Relaxed structures from a DFT study of F on O's site next to a vacancy of La in LaAlO3 (R-3c)

They can include metastable forms and reference structures, such as a clean host or a free molecule. Learned potentials proposed many of the starting structures, and made any amorphous part.

A periodic cell (Al32FLa31O95, net moment 2 μB), relaxed in HSE06:
159
Lattice="0 0 -13.0697 0 -12.3752 4.3566 -10.7172 6.1876 4.3566" pbc="T T T"
Al -0.009 -0.016 -13.054
O -1.446 -0.595 -11.977
O -1.192 -7.13 -9.787
O -0.224 -4.641 -9.801
O -3.903 -2.486 -9.805
O -1.191 -2.152 -9.819
O -2.862 -0.001 -9.783
Al -2.666 -7.73 -8.706
Al -0.013 -3.143 -8.685
Al -8.032 1.544 -8.655
O -6.707 0.594 -7.71
O -7.868 3.165 -7.709
O -1.446 -8.683 -7.628
O -4.104 -8.344 -7.613
O -2.475 -6.187 -7.621
O -4.115 -4.043 -7.628
O -1.451 -3.693 -7.623
O -5.141 -1.568 -7.63
La -8.022 -1.494 -7.628
La -2.666 -1.538 -7.625
O -1.428 0.627 -7.626
O -4.113 0.963 -7.566
La -10.678 3.052 -7.625
La -5.41 3.097 -7.642
O -9.491 5.249 -7.569
Al -0.009 -9.264 -6.551
Al -5.387 -0.059 -6.579
Al -5.363 -9.274 -6.532
Al -2.681 -4.642 -6.537
O -0.174 -7.726 -5.459
O -3.931 -5.574 -5.45
O -8.256 -3.047 -5.466
O -1.251 -0.935 -5.469
La -0.036 -12.311 -5.444
O -1.262 -10.192 -5.446
O -3.941 -9.898 -5.432
O -5.551 -7.729 -5.436
La -2.677 -7.732 -5.446
O -9.288 -5.569 -5.425
O -6.616 -5.234 -5.441
O -1.255 -5.246 -5.444
La -5.348 -3.109 -5.447
O -2.877 -3.081 -5.448
O -6.574 -0.962 -5.446
O -9.284 -0.616 -5.445
O -3.953 -0.568 -5.431
F -5.545 1.548 -5.446
O -9.284 3.71 -5.448
Al -5.357 -6.181 -4.355
Al -0.003 -6.18 -4.362
Al -2.691 -1.538 -4.356
Al -2.694 -10.814 -4.339
Al -7.98 -1.532 -4.331
O -2.478 -9.274 -3.264
O -4.116 -7.128 -3.27
O -6.788 -6.77 -3.262
O -1.434 -6.806 -3.272
O -10.549 -4.64 -3.268
La -8.053 -4.64 -3.268
O -5.156 -4.639 -3.269
La -2.67 -4.64 -3.268
O -6.788 -2.508 -3.273
O -1.434 -2.472 -3.262
O -9.491 -2.153 -3.321
O -4.116 -2.15 -3.264
La -10.677 0.043 -3.267
O -2.478 -0.004 -3.273
O -4.113 2.133 -3.325
La -8.022 4.59 -3.265
O -10.516 4.661 -3.321
O -7.869 -0.069 -3.185
La -5.41 -0.002 -3.249
O -9.512 2.221 -3.188
O -6.707 2.503 -3.181
Al -7.98 -7.748 -2.204
Al -2.691 -7.742 -2.179
Al -5.357 -3.099 -2.181
Al -0.003 -3.1 -2.174
Al -2.694 1.534 -2.196
Al -8.032 1.551 -2.237
La -2.642 -10.827 -1.089
O -0.174 -10.828 -1.088
O -3.954 -8.713 -1.105
O -6.575 -8.319 -1.09
O -1.251 -8.346 -1.067
O -8.256 -6.233 -1.068
La -5.348 -6.171 -1.089
O -2.877 -6.2 -1.085
O -6.616 -4.047 -1.096
O -1.255 -4.035 -1.092
O -9.288 -3.712 -1.111
O -3.931 -3.707 -1.086
O -5.551 -1.552 -1.098
O -0.174 -1.555 -1.074
La -8.048 -1.526 -1.079
La -2.677 -1.548 -1.09
O -9.295 0.633 -1.08
O -3.941 0.617 -1.105
O -6.617 0.917 -1.075
La -10.695 3.089 -1.079
O -8.202 3.094 -1.074
La -5.374 3.079 -1.08
Al -5.387 -9.221 0.043
Al -8.042 -4.652 0.006
Al -2.681 -4.638 0.001
Al -5.363 -0.005 -0.003
O -1.428 -9.905 1.092
O -5.142 -7.711 1.093
La -2.666 -7.742 1.09
O -6.796 -5.583 1.091
O -1.451 -5.586 1.089
O -9.478 -5.229 1.089
O -4.115 -5.236 1.094
La -10.715 -3.079 1.093
O -7.855 -3.097 1.093
La -5.362 -3.087 1.089
O -2.476 -3.091 1.084
O -9.467 -0.929 1.087
O -4.104 -0.934 1.078
O -6.782 -0.626 1.088
O -10.546 1.548 1.088
La -8.038 1.548 1.089
O -5.176 1.548 1.088
La -2.695 1.548 1.089
O -6.782 3.723 1.09
O -9.467 4.026 1.091
La -10.715 6.175 1.084
Al -0.013 -6.137 2.149
Al -10.704 -6.185 2.165
Al -5.355 -6.181 2.179
Al -8.03 -1.547 2.182
Al -2.666 -1.55 2.171
O -2.863 -9.28 3.249
O -1.262 -11.464 3.266
La -0.036 -9.344 3.266
O -6.595 -7.118 3.266
O -9.285 -6.811 3.256
O -3.904 -6.795 3.268
La -8.037 -4.64 3.267
O -5.542 -4.64 3.268
La -2.695 -4.64 3.267
O -9.285 -2.47 3.278
O -6.595 -2.162 3.267
La -10.695 0.006 3.256
O -8.202 0 3.253
La -5.373 0.016 3.258
O -6.617 2.177 3.252
O -9.295 2.461 3.257
La -8.048 4.621 3.256
Al -8.03 -7.733 4.352
Al -10.704 -3.095 4.37
Al -5.355 -3.099 4.355
O -7.856 -6.181 5.44
La -5.362 -6.193 5.445
O -9.478 -4.049 5.446
O -6.796 -3.696 5.444
O -9.513 0.876 5.366
O -10.516 -1.565 5.498
Al -8.042 -4.627 6.528

A periodic cell (Al32FLa31O95, charge -1, net moment 1 μB), relaxed in HSE06:
159
Lattice="0 0 -13.0697 0 -12.3752 4.3566 -10.7172 6.1876 4.3566" pbc="T T T"
Al -0.003 -0.001 -13.065
O -1.413 -0.595 -11.936
O -0.196 -4.655 -9.78
O -1.264 -2.174 -9.797
O -2.901 -0.034 -9.772
Al -2.678 -7.732 -8.709
Al 0.001 -3.078 -8.717
Al -2.643 1.501 -8.739
O -2.492 -6.156 -7.662
O -5.17 -1.503 -7.667
O -7.881 3.126 -7.667
La -2.666 -10.813 -7.631
O -1.42 -8.634 -7.629
O -4.097 -8.329 -7.586
O -4.101 -3.993 -7.616
O -6.779 -3.686 -7.601
O -1.41 -3.677 -7.585
La -2.692 -1.564 -7.623
O -1.442 0.583 -7.619
O -6.774 0.664 -7.603
O -9.463 0.948 -7.602
O -4.079 1.003 -7.574
La -5.43 3.09 -7.629
O -9.458 5.3 -7.606
Al -5.358 -9.271 -6.521
Al -2.683 -4.646 -6.53
Al -5.352 0.011 -6.524
Al -0.068 -0.011 -6.49
Al -8.058 4.648 -6.521
La -0.024 -12.338 -5.461
O -1.32 -10.259 -5.549
O -0.154 -7.689 -5.514
O -3.942 -5.611 -5.483
O -6.616 -5.277 -5.451
O -6.609 -0.953 -5.461
O -1.258 -0.994 -5.462
O -9.295 -0.636 -5.452
O -3.927 -0.636 -5.461
O -9.305 3.68 -5.484
O -3.932 -9.876 -5.386
O -5.586 -7.751 -5.415
La -2.604 -7.734 -5.446
O -1.273 -5.285 -5.445
O -8.221 -3.118 -5.418
La -5.369 -3.098 -5.438
O -2.88 -3.125 -5.404
La -8.052 1.535 -5.441
O -5.562 1.516 -5.397
Al -5.351 -6.2 -4.363
Al -2.688 -1.548 -4.353
Al -5.355 3.083 -4.363
Al -8.035 -1.554 -4.349
O -2.489 -9.269 -3.288
O -4.079 -7.161 -3.289
O -10.548 -4.614 -3.318
La -8.056 -4.629 -3.278
O -5.143 -4.64 -3.295
La -2.664 -4.627 -3.267
O -6.776 -2.479 -3.271
O -9.451 -2.159 -3.259
La -10.708 -0.014 -3.257
O -7.851 0.021 -3.294
La -5.369 0.001 -3.259
O -2.499 0.026 -3.309
O -9.45 2.204 -3.274
O -4.092 2.199 -3.271
La -8.024 4.609 -3.258
O -10.501 4.713 -3.318
O -6.772 -6.784 -3.215
O -1.441 -6.754 -3.231
O -1.442 -2.447 -3.236
O -4.113 -2.134 -3.246
O -6.766 2.489 -3.227
Al -5.359 -3.092 -2.177
Al -0.007 -3.103 -2.176
Al -8.038 1.543 -2.172
Al -2.682 1.544 -2.184
Al -2.648 -7.699 -2.147
Al -10.713 -3.098 -2.124
O -3.954 -8.703 -1.165
O -9.236 -3.796 -1.183
La -2.638 -10.814 -1.09
O -6.634 -8.392 -1.094
La -5.362 -6.207 -1.089
O -2.902 -6.198 -1.061
O -6.578 -4.072 -1.117
O -1.244 -4.07 -1.109
O -3.919 -3.707 -1.097
O -5.572 -1.569 -1.062
La -2.68 -1.544 -1.089
O -9.312 0.633 -1.131
O -3.956 0.597 -1.13
O -6.623 0.921 -1.07
La -10.713 3.05 -1.077
O -8.23 3.081 -1.064
La -5.36 3.086 -1.075
O -0.175 -10.924 -0.985
O -1.337 -8.366 -1.01
O -8.25 -6.223 -0.999
La -8.13 -1.572 -1.03
O -0.182 -1.584 -1.037
Al -0.003 -9.288 -0.055
Al -8.002 -4.59 -0.046
Al -2.676 -4.641 -0.003
Al -10.715 -0.053 0.018
Al -5.364 -0.009 0
O -5.176 -7.704 1.033
O -7.813 -3.086 1.048
O -10.557 1.593 1.035
La -0.001 -12.355 1.096
O -1.409 -9.894 1.134
La -2.663 -7.744 1.1
O -6.844 -5.552 1.12
O -1.447 -5.556 1.105
F -9.47 -5.23 1.106
O -4.127 -5.226 1.109
La -5.355 -3.075 1.09
O -2.479 -3.075 1.062
O -4.085 -0.917 1.075
O -9.373 -0.761 1.094
O -6.745 -0.609 1.137
La -8.057 1.516 1.089
O -5.149 1.568 1.084
O -6.782 3.733 1.093
O -9.473 4.064 1.097
Al -5.375 -6.183 2.179
Al -0.01 -6.188 2.17
Al -8.084 -1.576 2.159
Al -2.68 -1.551 2.179
O -6.6 -7.161 3.241
O -1.265 -7.135 3.243
O -9.266 -6.792 3.204
O -3.939 -2.509 3.235
La -10.695 -0.094 3.206
O -9.285 2.454 3.239
O -1.273 -11.489 3.265
O -2.87 -9.307 3.302
La -0.001 -9.28 3.267
O -3.94 -6.827 3.261
O -5.556 -4.673 3.31
La -2.679 -4.653 3.261
La -8.061 -4.575 3.284
O -9.25 -2.441 3.341
O -6.61 -2.201 3.253
O -8.188 -0.019 3.317
La -5.395 -0.013 3.257
O -6.614 2.149 3.251
La -8.052 4.636 3.251
Al -8.038 -7.725 4.343
Al -5.361 -3.095 4.352
Al -8.05 1.543 4.35
O -7.85 -6.16 5.405
La -5.358 -6.188 5.446
O -10.55 -1.527 5.427
La -8.058 -1.54 5.436
La -10.716 3.085 5.439
O -9.456 -3.998 5.462
Al -8.038 -4.637 6.533
O -9.301 -5.595 7.594

A periodic cell (Al32FLa31O95, charge -2), relaxed in HSE06:
159
Lattice="0 0 -13.0697 0 -12.3752 4.3566 -10.7172 6.1876 4.3566" pbc="T T T"
Al 0.001 0 -13.063
O -1.439 -0.584 -11.967
Al -2.674 -1.545 -10.888
O -1.225 -2.214 -9.865
O -1.231 -7.149 -9.801
O -3.908 -2.512 -9.801
O -0.151 -4.681 -9.74
O -2.821 -0.055 -9.734
Al -2.677 -7.731 -8.706
O -2.525 -6.126 -7.703
O -5.228 -1.513 -7.68
O -7.904 3.149 -7.697
La -2.681 -10.807 -7.61
O -1.448 -8.605 -7.576
O -4.13 -8.316 -7.622
La -5.354 -6.191 -7.617
La -0.001 -6.203 -7.606
O -4.134 -3.974 -7.557
O -1.441 -3.656 -7.609
La -2.702 -1.538 -7.626
O -1.47 0.61 -7.552
O -4.136 0.929 -7.638
O -6.813 0.679 -7.545
O -9.491 5.321 -7.549
Al -5.359 -9.28 -6.53
Al -2.681 -4.651 -6.526
Al -5.351 0.002 -6.529
Al -0.065 -0.013 -6.488
Al -8.048 4.647 -6.525
La -0.041 -12.331 -5.46
O -1.299 -10.254 -5.534
O -3.925 -9.972 -5.521
O -0.11 -7.7 -5.496
O -3.905 -5.631 -5.456
O -6.582 -5.319 -5.52
O -1.236 -5.304 -5.5
O -9.261 -0.667 -5.51
O -3.896 -0.666 -5.516
La -8.036 1.538 -5.452
O -9.269 3.662 -5.456
O -5.519 -7.788 -5.363
La -2.591 -7.794 -5.378
O -9.267 -5.606 -5.444
O -8.165 -3.14 -5.387
La -5.36 -3.097 -5.442
O -2.846 -3.148 -5.369
O -6.577 -0.956 -5.425
O -1.224 -1.01 -5.435
O -5.502 1.507 -5.382
Al -5.348 -6.189 -4.358
Al -2.686 -1.541 -4.354
Al -10.714 3.109 -4.358
Al -5.357 3.093 -4.356
Al -2.64 -10.807 -4.337
Al -8.036 -1.547 -4.346
O -5.207 -4.577 -3.353
O -10.538 4.741 -3.356
La -5.327 -9.283 -3.27
O -2.701 -9.248 -3.317
O -1.46 -6.753 -3.266
O -10.577 -4.595 -3.34
La -8.051 -4.623 -3.278
La -2.677 -4.645 -3.266
O -9.48 -2.153 -3.29
O -4.141 -2.11 -3.266
La -5.366 0.013 -3.266
O -2.531 0.049 -3.339
O -7.904 0.051 -3.333
O -6.8 2.496 -3.267
La -8.026 4.619 -3.266
O -4.133 -7.036 -3.19
O -6.812 -6.753 -3.245
O -6.816 -2.424 -3.194
O -1.471 -2.421 -3.18
O -9.484 2.24 -3.207
O -4.131 2.229 -3.199
Al -2.638 -7.766 -2.192
Al -5.361 -3.085 -2.179
Al -0.005 -3.104 -2.175
Al -8.039 1.545 -2.177
Al -2.681 1.544 -2.186
Al -10.713 -3.095 -2.126
O -9.216 -3.812 -1.216
O -3.889 -3.75 -1.164
O -6.592 0.877 -1.151
La -2.618 -10.768 -1.147
O -3.941 -8.668 -1.075
O -6.602 -8.406 -1.146
La -5.323 -6.219 -1.099
O -6.552 -4.086 -1.097
O -1.209 -4.075 -1.076
La -2.677 -1.548 -1.09
O -9.278 0.626 -1.101
O -3.922 0.577 -1.107
La -10.708 3.047 -1.076
La -5.352 3.088 -1.08
O -0.129 -10.94 -0.96
O -1.315 -8.395 -1.036
O -8.224 -6.238 -0.968
O -2.827 -6.222 -1.033
La -8.121 -1.57 -1.029
O -5.514 -1.6 -1.017
O -0.14 -1.6 -1.013
O -8.174 3.061 -1.03
Al -0.001 -9.286 -0.05
Al -7.994 -4.591 -0.044
Al -2.67 -4.644 -0.006
Al -10.711 -0.052 0.016
Al -5.365 -0.005 -0.004
O -5.237 -7.683 1.032
O -7.832 -3.063 1.02
O -2.53 -3.047 1.025
O -10.596 1.608 1.014
O -5.22 1.598 1.013
La -0.01 -12.356 1.102
O -1.435 -9.883 1.113
La -2.666 -7.742 1.073
F -9.495 -5.211 1.09
O -4.152 -5.221 1.077
La -5.356 -3.07 1.093
La 0 -3.1 1.085
O -4.114 -0.87 1.147
O -9.397 -0.739 1.141
O -6.775 -0.595 1.105
La -8.053 1.518 1.094
O -9.502 4.069 1.068
O -6.875 -5.52 1.18
O -1.471 -5.517 1.171
O -6.814 3.779 1.165
Al -5.374 -6.183 2.182
Al -0.005 -6.188 2.174
Al -8.077 -1.571 2.161
O -9.241 -6.825 3.149
O -1.236 -11.515 3.211
O -3.909 -6.85 3.208
O -6.58 -2.225 3.201
La -10.71 -0.106 3.202
O -9.252 2.432 3.187
O -2.83 -9.329 3.334
La 0 -9.282 3.269
O -6.575 -7.158 3.281
O -5.508 -4.687 3.332
La -2.671 -4.656 3.269
La -8.057 -4.583 3.284
O -8.156 -0.04 3.345
La -5.359 -0.001 3.269
O -6.589 2.13 3.269
La -8.03 4.626 3.269
O -9.226 -2.455 3.359
Al -8.039 -7.723 4.349
Al -5.363 -3.098 4.355
Al -8.04 1.547 4.354
O -7.902 -6.137 5.373
O -6.814 -3.687 5.434
O -10.579 -1.502 5.4
La -8.056 -1.535 5.434
O -9.489 0.965 5.446
O -9.488 -3.966 5.521
Al -8.038 -4.642 6.531

A periodic cell (Al32FLa31O95, net moment 2 μB), relaxed in DD-r2SCAN (22.6% exact exchange):
159
Lattice="0 0 -13.0462 0 -12.3347 4.3487 -10.6821 6.1673 4.3487" pbc="T T T"
Al -0.008 -0.018 -13.029
Al -2.656 -1.545 -10.878
O -1.197 -7.083 -9.765
O -0.202 -4.626 -9.784
O -3.903 -2.451 -9.782
O -1.197 -2.168 -9.804
O -2.821 0.001 -9.766
Al -2.656 -7.705 -8.691
Al -0.018 -3.139 -8.666
Al -8.007 1.54 -8.637
O -6.675 0.621 -7.686
O -7.872 3.154 -7.693
O -1.429 -8.628 -7.608
O -4.078 -8.346 -7.603
O -2.504 -6.166 -7.609
O -4.088 -4.001 -7.61
O -1.435 -3.705 -7.608
O -5.16 -1.561 -7.616
La -7.993 -1.49 -7.616
La -2.66 -1.533 -7.611
O -1.41 0.65 -7.61
O -4.086 0.932 -7.555
La -10.645 3.042 -7.614
La -5.394 3.083 -7.625
O -9.449 5.255 -7.549
Al -5.372 -0.058 -6.564
Al -5.345 -9.245 -6.52
Al -0.008 -9.233 -6.539
Al -2.674 -4.626 -6.523
O -8.2 -3.033 -5.458
O -1.258 -0.906 -5.456
La -0.038 -12.267 -5.434
O -1.269 -10.135 -5.432
O -3.94 -9.893 -5.424
O -5.499 -7.703 -5.427
La -2.669 -7.707 -5.435
O -0.139 -7.702 -5.448
O -9.27 -5.524 -5.411
O -3.931 -5.529 -5.436
O -1.264 -5.258 -5.438
O -6.607 -5.241 -5.433
La -5.33 -3.098 -5.436
O -2.836 -3.071 -5.437
O -6.56 -0.937 -5.429
O -9.255 -0.619 -5.437
O -3.95 -0.591 -5.424
F -5.487 1.542 -5.435
O -9.255 3.702 -5.435
Al -0.002 -6.161 -4.352
Al -2.685 -10.779 -4.33
Al -5.34 -6.161 -4.347
Al -7.949 -1.528 -4.319
Al -2.682 -1.533 -4.347
O -2.503 -9.245 -3.257
O -4.09 -7.079 -3.261
O -6.754 -6.773 -3.261
O -1.415 -6.813 -3.268
O -10.549 -4.625 -3.261
La -8.026 -4.625 -3.261
O -5.173 -4.625 -3.261
La -2.662 -4.625 -3.261
O -6.754 -2.477 -3.261
O -1.415 -2.438 -3.253
O -9.449 -2.171 -3.322
O -4.089 -2.172 -3.261
La -10.645 0.042 -3.257
O -2.503 -0.005 -3.266
O -4.086 2.152 -3.316
O -10.507 4.645 -3.319
La -7.993 4.574 -3.255
O -7.873 -0.07 -3.179
La -5.394 0.001 -3.246
O -9.47 2.232 -3.181
O -6.675 2.463 -3.185
Al -7.949 -7.722 -2.204
Al -2.682 -7.718 -2.175
Al -5.34 -3.09 -2.176
Al -0.002 -3.09 -2.17
Al -8.007 1.544 -2.234
Al -2.685 1.528 -2.192
La -2.629 -10.793 -1.087
O -0.143 -10.793 -1.086
O -3.95 -8.66 -1.099
O -6.561 -8.314 -1.093
O -1.258 -8.344 -1.066
O -8.2 -6.218 -1.064
La -5.33 -6.153 -1.086
O -2.836 -6.18 -1.085
O -6.607 -4.009 -1.089
O -1.264 -3.993 -1.085
O -9.271 -3.727 -1.111
O -3.931 -3.722 -1.086
La -8.021 -1.523 -1.075
O -5.499 -1.547 -1.095
La -2.669 -1.544 -1.087
O -0.139 -1.549 -1.074
O -3.94 0.642 -1.098
O -9.277 0.657 -1.072
O -6.608 0.888 -1.075
La -10.661 3.079 -1.076
O -8.142 3.084 -1.075
La -5.355 3.069 -1.077
Al -5.372 -9.193 0.042
Al -8.016 -4.639 0.006
Al -2.674 -4.625 0.001
Al -5.345 -0.006 -0.003
O -1.41 -9.9 1.088
O -5.16 -7.689 1.094
La -2.66 -7.718 1.089
O -6.759 -5.536 1.092
O -1.435 -5.545 1.086
O -9.433 -5.239 1.087
O -4.088 -5.25 1.088
La -10.679 -3.069 1.092
O -7.864 -3.087 1.091
La -5.344 -3.079 1.087
O -2.504 -3.084 1.086
O -9.422 -0.899 1.09
O -4.078 -0.905 1.081
O -6.746 -0.653 1.085
O -1.429 -0.623 1.086
O -10.547 1.542 1.087
La -8.012 1.542 1.088
O -5.192 1.542 1.087
La -2.687 1.542 1.088
O -6.746 3.737 1.091
O -9.423 3.983 1.085
La -10.679 6.154 1.083
Al -0.018 -6.112 2.144
Al -10.668 -6.167 2.16
Al -5.337 -6.161 2.176
Al -8.004 -1.542 2.179
O -2.821 -9.252 3.244
O -9.268 -6.816 3.248
O -6.608 2.195 3.249
O -9.277 2.427 3.247
O -1.269 -11.451 3.258
La -0.039 -9.318 3.261
O -6.588 -7.067 3.264
O -3.904 -6.8 3.259
La -8.01 -4.625 3.262
O -5.489 -4.625 3.262
La -2.687 -4.625 3.262
O -9.268 -2.435 3.276
O -6.588 -2.184 3.26
La -10.66 0.005 3.252
O -8.142 -0.001 3.25
La -5.355 0.015 3.252
La -8.021 4.607 3.25
Al -8.004 -7.709 4.345
Al -5.337 -3.089 4.348
Al -10.668 -3.084 4.364
O -7.864 -6.163 5.432
La -5.344 -6.172 5.437
O -9.433 -4.011 5.438
O -6.759 -3.714 5.432
O -9.471 0.853 5.357
O -10.507 -1.56 5.495
Al -8.016 -4.611 6.518

A periodic cell (Al32FLa31O95, charge -1, net moment 1 μB), relaxed in DD-r2SCAN (22.6% exact exchange):
159
Lattice="0 0 -13.0462 0 -12.3347 4.3487 -10.6821 6.1673 4.3487" pbc="T T T"
Al -0.001 0.002 -13.041
O -1.386 -0.623 -11.913
O -0.163 -4.634 -9.767
O -1.278 -2.191 -9.771
O -2.862 -0.029 -9.762
Al -2.667 -7.704 -8.693
Al -2.631 1.493 -8.726
La -2.657 -10.777 -7.618
O -1.391 -8.579 -7.622
O -4.059 -8.333 -7.57
La -5.339 -6.167 -7.609
O -2.512 -6.139 -7.64
O -4.065 -3.954 -7.609
O -6.734 -3.703 -7.584
O -1.384 -3.693 -7.571
La -2.679 -1.557 -7.609
O -5.176 -1.5 -7.646
O -1.416 0.601 -7.615
O -6.729 0.687 -7.598
O -9.408 0.914 -7.586
O -4.043 0.975 -7.557
O -7.878 3.113 -7.645
La -5.415 3.082 -7.613
O -9.403 5.309 -7.601
Al -5.336 -9.238 -6.507
Al -8.01 -4.62 -6.525
Al -2.67 -4.627 -6.518
Al -5.331 0.014 -6.512
Al -0.066 -0.006 -6.481
Al -8.03 4.635 -6.509
O -1.33 -10.194 -5.539
O -0.128 -7.662 -5.502
O -3.945 -5.554 -5.472
O -1.272 -0.953 -5.453
O -6.606 -0.916 -5.454
O -9.292 3.701 -5.476
La -0.02 -12.291 -5.448
O -3.936 -9.865 -5.365
O -5.534 -7.718 -5.412
La -2.595 -7.704 -5.438
O -6.613 -5.283 -5.433
O -1.283 -5.287 -5.43
La -10.68 -3.078 -5.435
O -8.162 -3.102 -5.412
La -5.348 -3.084 -5.43
O -2.838 -3.108 -5.401
O -9.284 -0.657 -5.432
O -3.934 -0.658 -5.441
La -8.023 1.532 -5.43
O -5.513 1.516 -5.392
Al -5.331 -6.178 -4.353
Al -10.678 3.102 -4.352
Al -5.333 3.074 -4.356
Al -8.007 -1.547 -4.339
Al -2.676 -1.541 -4.345
O -2.482 -9.239 -3.277
O -4.044 -7.116 -3.29
O -10.538 -4.601 -3.306
La -8.027 -4.613 -3.271
O -5.154 -4.628 -3.282
La -2.654 -4.611 -3.262
O -6.73 -2.441 -3.271
La -10.67 -0.012 -3.25
O -7.852 0.019 -3.282
La -5.348 -0.001 -3.253
O -2.518 0.023 -3.296
O -9.396 2.221 -3.274
O -4.055 2.219 -3.272
La -7.993 4.592 -3.252
O -10.489 4.693 -3.304
O -6.73 -6.791 -3.208
O -1.422 -6.749 -3.221
O -1.411 -2.412 -3.241
O -9.398 -2.181 -3.248
O -4.075 -2.159 -3.237
O -6.723 2.453 -3.219
Al -5.338 -3.08 -2.172
Al -0.004 -3.09 -2.172
Al -8.009 1.538 -2.166
Al -2.67 1.541 -2.179
Al -2.634 -7.665 -2.139
Al -10.676 -3.086 -2.118
O -3.954 -8.648 -1.17
O -9.227 -3.806 -1.168
La -2.625 -10.778 -1.083
O -6.628 -8.386 -1.084
La -5.343 -6.179 -1.086
O -2.865 -6.172 -1.059
O -6.577 -4.024 -1.118
O -1.262 -4.016 -1.109
O -3.928 -3.721 -1.085
O -5.517 -1.558 -1.066
La -2.669 -1.538 -1.086
O -3.959 0.631 -1.127
O -9.297 0.661 -1.128
O -6.618 0.894 -1.063
La -10.675 3.047 -1.074
O -8.17 3.076 -1.065
La -5.34 3.08 -1.074
O -0.142 -10.879 -0.993
O -1.345 -8.355 -1.003
O -8.192 -6.198 -1.002
La -8.099 -1.564 -1.027
O -0.15 -1.57 -1.042
Al 0 -9.254 -0.056
Al -7.976 -4.57 -0.044
Al -2.666 -4.623 -0.001
Al -10.678 -0.052 0.02
Al -5.345 -0.007 0.001
O -5.183 -7.681 1.037
O -10.545 1.584 1.042
O -1.384 -9.891 1.131
La -2.652 -7.716 1.099
O -6.799 -5.51 1.109
O -1.415 -5.509 1.093
F -9.414 -5.249 1.106
O -4.091 -5.238 1.112
O -7.807 -3.08 1.055
La -5.336 -3.064 1.09
O -2.499 -3.066 1.066
O -4.05 -0.886 1.067
O -9.327 -0.743 1.087
O -6.706 -0.638 1.133
La -8.025 1.518 1.088
O -5.161 1.56 1.089
O -6.734 3.751 1.084
O -9.418 4.02 1.098
Al -5.355 -6.161 2.177
Al -0.007 -6.166 2.167
Al -8.056 -1.569 2.155
Al -2.669 -1.543 2.175
O -6.596 -7.103 3.234
O -1.279 -7.075 3.236
O -9.254 -6.795 3.206
O -3.944 -2.467 3.228
La -10.658 -0.087 3.204
O -6.612 2.178 3.243
O -9.275 2.423 3.245
La -8.022 4.626 3.247
O -1.286 -11.474 3.266
O -2.827 -9.27 3.29
O -3.945 -6.828 3.264
La -8.037 -4.556 3.275
O -5.507 -4.65 3.297
La -2.668 -4.633 3.257
O -9.236 -2.403 3.332
O -6.607 -2.212 3.258
O -8.132 -0.012 3.302
La -5.374 -0.008 3.253
Al -8.008 -7.697 4.336
Al -5.341 -3.082 4.345
Al -8.022 1.54 4.343
La -10.678 -6.148 5.443
O -7.852 -6.141 5.401
O -9.403 -3.958 5.446
O -10.54 -1.525 5.427
La -8.028 -1.535 5.428
La -10.68 3.075 5.43
O -9.287 -5.542 7.58
